| Formula | Functional | Remark | Ideal work of cleavage of the bulk crystal on the GB planes [J/m²] |
|---|---|---|---|
| Σ53 (950)[001] symmetric tilt grain boundary in bcc Ta | r2SCAN | not checked against measurements | 5.44 |